rev-vdW-DF2//r2SCAN+rVV10 run on Mo(110), with half a layer of O in threefold hollows (2×1), HfCl4 adsorbed on a full inhibitor layer of butanethiol (bound by BuSH → C4H9S* + ½ H2; 5.0 per nm²), 1.82 nm² cell (remark: not checked against measurements) finished: adsorption energy for molecular (undissociated) adsorption, negative if favorable = -0.43 eV